- amorphous InGaZnO4 of low density (5.53 g/cm³), Zn atom (bonded to 4 O; 3.15 Å from the defect) at interstitial H (charge +1; as a hydroxyl; nearest metals In at 2.5 Å, Zn at 2.6 Å, Zn at 2.8 Å, Ga at 2.9 Å and Zn at 3.2 Å): r²SCAN (remark: such values missed their lab check; a learned potential made the glass) QCC C_Q for Zn-67 19.9 MHz, asymmetry ηQ of the quadrupole coupling tensor 0.76